Simulation summary

Compound  Symmetry  System  Theory  Remark  Result
an isolated pair of neutral Mn and Os atoms  -  lowest electronic state found, the interaction energy over the bare nuclei's repulsion  scalar-relativistic r2SCAN  not checked against measurements  screening function of the repulsive pair potential at 0.3 Å 0.114; screening function of the repulsive pair potential at 0.35 Å 0.0886; screening function of the repulsive pair potential at 0.4 Å 0.0686; screening function of the repulsive pair potential at 0.45 Å 0.0539; screening function of the repulsive pair potential at 0.5 Å 0.0429; screening function of the repulsive pair potential at 0.6 Å 0.0279
fluorinated α-Al2O3(0001), θ(F) = 15.3 nm⁻²  -  ligand transfer F* + HI → I* + HF, which hands I to a top Al atom (originally bonded to 3 O and 3 F), 1.37 nm² cell  HSE06-D3(BJ)//r2SCAN+rVV10  not checked against measurements  pre-reaction adsorption energy, negative for a bound state -0.24 eV; reaction energy from the separated reactants to the separated products 1.54 eV; reaction energy to the adsorbed products, referenced to the separated reactants, excluding desorption 1.43 eV; desorption energy of the product molecule 0.11 eV
TiN (100), bare  -  tricarbonyl(trimethylenemethane)ruthenium adsorbed on a full inhibitor layer of thiophene (bound by thiophene → C4H3S* + ½ H2; 3.9 per nm²), 1.78 nm² cell  optB88-vdW//r2SCAN+rVV10  not checked against measurements  energy of molecular adsorption, with negative values meaning bound -0.86 eV
electron-induced heterolytic cleavage SeOF4 → SeF4⁺ + O⁻ in the gas phase  -  -  ωB97M-V//ωB97X-D3(BJ)  not checked against measurements; unsure, as CCSD(T) disagrees  thermochemical threshold Eth(0 K) 12.66 eV
an isolated pair of neutral C and O atoms  -  lowest electronic state found, classical scattering by the repulsive part of the potential, by centre-of-mass energy  scalar-relativistic Hartree-Fock  not checked against measurements  momentum transfer cross-section σmt at a collision energy of 100 eV 1.12 Å²; momentum transfer cross-section σmt at a collision energy of 300 eV 0.630 Å²; momentum transfer cross-section σmt at a collision energy of 1000 eV 0.231 Å²; momentum transfer cross-section σmt at a collision energy of 3000 eV 0.0759 Å²
Y-doped polar orthorhombic Hf0.5Zr0.5O2 (Pca2₁) with Y on 6.25% of cation sites and charge-compensating vacancies on 1.56% of O sites  -  (001) film at +1% biaxial strain, one quasi-random Hf15Zr15Y2O63 cell  DFT (LDA)  not checked against measurements  average low-frequency dielectric constant at constant strain 23.6; static dielectric constant perpendicular to the film plane at constant strain 24.5; tr(ε∞)/3 5.24; static relative permittivity εr along the long axis a at constant strain 20.6; static dielectric tensor component ε22 at constant strain 25.7; ε33^S (static, polar axis c) 24.5
non-crystalline In-Ga oxide of metal composition In:Ga = 3:1  -  In atom (bonded to 5 O; 3.78 Å from the defect) at interstitial H (charge +1; as a hydroxyl; nearest metals Ga at 2.4 Å, In at 2.5 Å, Ga at 2.5 Å, In at 2.5 Å and In at 2.6 Å)  HSE06 on r2SCAN geometries  such values missed their lab check, which had only other elements; a learned potential made the glass; the structure isn't a minimum in HSE06  QCC C_Q for In-115 193 MHz
V_O filled by two H in amorphous In2O3  -  mean over sites  hybrid DFT (HSE06)  a learned potential made the glass; not checked against measurements; the RPA puts such levels lower in energy  Ec − ε(+2/0) -1.19 eV; depth of the ε(+2/0) transition level below the CBM, after any downhill hop at each charge -1.09 eV
reaction 3 IrCl(CO)3(g) + 13/4 Si2H6(g) → Ir3Si5(s) + 3/2 SiCl2(g) + 9 CO(g) + 39/4 H2(g)  -  -  ωB97M-V with measured sublimation enthalpies and rev-vdW-DF2's formation energy of the solid  this method missed its lab check  enthalpy of reaction at 298 K -3.25 eV
(-111)-oriented monoclinic HfO2 after surface hydroxylation (2.3 × 10¹⁴ terminal and 2.3 × 10¹⁴ bridging OH groups/cm²)  -  surface Hf atom (bonded to 7 O; 1.5 Å below the adsorbate-free surface's top heavy atom) beside intact adsorbed O3, coverage 0.76 per nm²  PBEsol ΔSCF on r2SCAN+rVV10 geometries  its lab check passed, but had no case like this; its calibration, in a metal, may not carry over; less sure for a transition metal in a compound  hafnium 4f7/2 ionisation energy referred to the adsorbate-free surface's vacuum level after calibration against a single measured line 21.27 eV
bare Si(100) slab with p(2×2) dimer buckling  -  surface Si atom (bonded to 3 Si, and to Cl of the adsorbate; 0.3 Å below the adsorbate-free surface's top heavy atom) beside the adsorbed product of the step MoO2Cl2 → MoO2Cl* + Cl*, coverage 0.85 per nm²  r2SCAN on r2SCAN+rVV10 geometries  the product may have lower forms; less sure, as electrons probably drifted into a level that the hole pulls down  QTAIM charge of Si in the presence of the core hole, including the hole's charge -0.52 e
the gas-phase dissociative electron attachment e⁻ + SiF3(Me-amd) → SiF2(Me-amd)⁻ (rearranged) + F  -  Me-amd: N,N'-dimethylacetamidinato  r2SCAN-D4//ωB97X-D3(BJ)  not checked against measurements  thermochemical threshold Eth(0 K) 5.35 eV
bare (111) face of copper  -  reaction Hf(NMe2)4 → Hf(NMe2)3* + NMe2* (Hf(NMe2)4 = tetrakis(dimethylamido)hafnium) at a full inhibitor layer of pyridine (bound by pyridine → C5H4N* + ½ H2; 4.7 per nm²), 1.48 nm² cell, gas at 10 Pa  transition-state theory on rev-vdW-DF2//r2SCAN+rVV10  not checked against measurements; from a constrained structure, not a true saddle; the final products' energy is unknown; the inhibitors move aside, over an unknown barrier; with estimated vibrations  log10 of the net rate per site in s⁻¹ at 150 °C, ignoring competing reactions -52.2; log10 of the net rate per site in s⁻¹ at 250 °C, ignoring competing reactions -43.3; log10 of the net rate per site in s⁻¹ at 350 °C, ignoring competing reactions -37.2
O adatom on Mo(110) precovered with 8.9 Cl atoms per nm²  -  1.12 nm² cell  optB88-vdW//rev-vdW-DF2  the same calculation in rev-vdW-DF2 missed its lab check on clean surfaces; the layer rearranges into a higher form than its reference, and a lower one may exist  formation energy referenced to gas-phase H2O and H2 -1.00 eV; ΔΔE_ads vs. clean surface (positive = weaker binding) 0.91 eV
InGaZnO4 (amorphous, low density, 5.24 g/cm³)  -  Zn atom (bonded to 4 O; to 3 O without the defect; 2.38 Å from the defect) at interstitial H (charge -1; as a hydroxyl; nearest metals Zn at 2.4 Å, Zn at 2.5 Å, Zn at 2.6 Å, In at 3.1 Å and Ga at 3.3 Å)  HSE06 on r2SCAN geometries  such values missed their lab check; a learned potential made the glass; metals trap two of the electrons, and in HSE06 such forms are almost never as stable as charge +1; includes a lasting rearrangement of the glass  ⁶⁷Zn NQCC (C_Q) 14.8 MHz
Cp adsorbed on Si-terminated PtSi(011) (axes b < a < c)  -  -  rev-vdW-DF2  this method missed its lab check  formation energy referenced to gas-phase CH4 and H2 4.78 eV
CrB-type CaSi  Cmcm  averaged over orientations, single crystal with fully diffuse surfaces  RPBE + a Boltzmann size-effect model  not checked against measurements; its bulk resistivity comes from a calculation that missed its lab check  film resistivity ρ at t = 5 nm, T = 295 K 75.4 micro-ohm cm; film resistivity ρ at t = 10 nm, T = 295 K 58.8 micro-ohm cm; film resistivity ρ at t = 20 nm, T = 295 K 49.9 micro-ohm cm; film resistivity ρ at t = 50 nm, T = 295 K 44.7 micro-ohm cm
the product complex of the gas-phase ligand exchange NbF5 + AlI3 → NbF4I + AlFI2  -  singlet  PBE0-D3(BJ)//ωB97X-D3(BJ)  not checked against measurements  H_rel (298 K, separated reactants as zero) -110.2 kJ mol⁻¹
Si0.5Ge0.5(100)-(2×1), with one Cl on each dimer atom  -  reaction BCl3 → BCl2* + Cl* (with further changes of bonds, opening one of the surface's Si-Ge bonds), 1.22 nm² cell  r2SCAN+rVV10  this method missed its lab check on barriers; one random arrangement of the alloy  reaction barrier from the adsorbed state 1.93 eV; apparent barrier (transition state vs. separated reactants) 1.67 eV
short-circuited TaN(111)/Al0.75Y0.25N(0001)/TaN(111) capacitor with a wurtzite film and N-terminated electrodes  -  8 cation planes thick, ordered alloy with zigzag chains of the rarer cation, rock-salt TaN strained to fit the film, abrupt single-domain model  PBEsol on r2SCAN+rVV10 geometries  not checked against measurements; the electrode is strained by up to 7.8%; an electrode reconstructed  out-of-plane electric field in the film (negative when opposite to the polarization) 1.4 MV/cm
MgO  Fm-3m, #225  P_i defect, charge +3, no free-carrier scattering, 1e20 defects/cm³  PBEsol (partly with r2SCAN force constants) + T-matrix and Boltzmann transport  the same calculation in r2SCAN missed its lab check on dopants that give free carriers; the defect's scattering is probably a little low  phonon thermal conductivity at room temperature including only the defect's force-constant perturbation and not its mass 30.6 W/m-K
La-doped monoclinic ZrO2 (P21/c) with La on 6.25% of cation sites and charge-compensating vacancies on 1.56% of O sites  -  clamped to the polar phase's (001) plane at +2% biaxial strain, in its own lowest orientation, one quasi-random Zr30La2O63 cell  DFT-PBEsol  not checked against measurements  shortest edge length of the pseudo-cubic unit cell 5.178 Å; intermediate pseudocubic lattice parameter 5.178 Å; longest pseudocubic lattice constant 5.390 Å
β-phase Ga2O3(010) surface after hydroxylation, with areal densities of 5.8 nm⁻² for terminal OH and 5.8 nm⁻² for bridging OH  -  reaction O-H* + O-GaEt2* → (O)2GaEt* + C2H6 (later ligand exchange; following O-H* + GaEt3 → O-GaEt2* + C2H6; the grafted Ga is bonded to one O and one OH of the surface), 1.37 nm² cell  ωB97M-V//r2SCAN+rVV10  r2SCAN+rVV10 missed its lab check on barriers  energy barrier 0.84 eV; barrier for the back reaction of the adsorbed products 1.44 eV
Ru2Si  Pnma, #62  complex of one Ru atom on an Si site and one Si vacancy  RPBE + transition-state theory with r2SCAN vibrations  the same calculation in r2SCAN missed its lab check on diffusion in compounds; its lowest form is Ru vacancy plus 2 × Ru on Si's site; a lower path may exist  lg D of the migrating defect in the [100] direction (a axis), D in cm² s⁻¹, 300 °C -30.2
interstitial oxygen at the coincidence boundary between Al3Sc(111) and the N-terminated (0001) surface of WC-type TaN  -  one solute atom per 0.87 nm², matched at 1:4 surface cells, rotated by 0°, TaN strained by -1.6% and -1.6%  RPBE  the same calculation in r2SCAN missed its lab check; an idealized interface, with no sites tried inside the TaN; the fracture surfaces are metastable; the conductor would break within itself first  Rice-Wang embrittlement energy per solute atom, signed negative for embrittlers and positive for cohesion enhancers, solute ending up on the TaN fracture surface 0.44 eV
the gas-phase dissociation AsCl2(NHMe) → AsCl2 + NHMe  -  -  r2SCAN-D4//ωB97X-D3(BJ)  not checked against measurements  BDE at 0 K 2.57 eV
OH-terminated amorphous SiO2 (4.1 OH nm⁻²)  -  reaction O-H* + Ru(tmm)(CO)3 → O-Ru(CO)3(tmm·H)* (Ru(tmm)(CO)3 = tricarbonyl(trimethylenemethane)ruthenium) at a full inhibitor layer of acetic acid (bound by AcOH + OH* → C2H3O2* + H2O; 3.4 per nm²), 1.45 nm² cell, gas at 10 Pa  transition-state theory on rev-vdW-DF2//r2SCAN+rVV10  not checked against measurements; an unconfirmed saddle; one patch of a glass that a learned potential made; the slab has a lower form; with estimated vibrations  base-10 logarithm of the unimolecular rate constant from the adsorbed state in s⁻¹ at 250 °C -4.2
a-In–Ga–Zn–O with cation ratio In:Ga:Zn = 1:3:6  -  O atom (of a hydroxyl; neighbours Ga at 1.86 Å (which has 4 O), Zn at 1.91 Å (4 O); H at 1.005 Å; 1.0 Å from the defect) at interstitial H (charge +1; as a hydroxyl; nearest metals Zn at 2.4 Å, Ga at 2.5 Å, Zn at 2.6 Å, Zn at 2.8 Å and Zn at 2.9 Å), 1 eV broadening, energy scale calibrated to ZnO's measured peak  r2SCAN with a full core hole  not checked against measurements; a learned potential made the glass  O K-edge σ_abs at peak 1 of 3 0.87 Mb; σ_abs at O K-edge peak 2 of 3 1.60 Mb; O K-edge absorption cross section at the 3rd of 3 peaks 0.45 Mb
gaseous NCl3  -  name: nitrogen trichloride  CCSD(T)//ωB97X-D3(BJ)  -  vertical IE 10.44 eV
reaction 2 Ni(dmap)2(g) + SiH3CH3(g) → Ni2Si(s) + 4 CH3N(CH3)CH2C(CH3)O(g) + 3 H2(g) + CH4(g)  -  dmap: 1-dimethylamino-2-propoxide  ωB97M(2) with measured sublimation enthalpies and rev-vdW-DF2's formation energy of the solid  the same calculation in ωB97M-V missed its lab check  enthalpy of reaction at 298 K 1.27 eV
3R-stacked bilayer MoS2 (AbA BcB)  -  under a vertical pressure of 1 GPa, sites lettered from the bottom, anions in capitals  rev-vdW-DF2 with spin-orbit coupling  not checked against measurements  valence band maximum at the Γ point with respect to the top-surface vacuum level -5.658 eV; share of the VBM partial charge density in layer 1 from the bottom 46 %; share of the VBM partial charge density in layer 2 from the bottom 54 %; conduction band edge at a fraction 0.53 of the path from Γ to K with respect to the vacuum level above the slab -4.511 eV; share of the CBM partial charge density in layer 1 from the bottom 64 %; share of the CBM partial charge density in layer 2 from the bottom 36 %
AlN(0001) with three NH2 and one NH3 per four surface Al atoms  -  dicarbonyl(cyclopentadienyl)(ethyl)ruthenium adsorbed, 1.00 nm² cell  r2SCAN+rVV10  the polar slab has an unscreened field  nearest-neighbour distance from the molecule's O to surface H 2.48 Å; q_Bader of the adsorbed molecule -0.03 e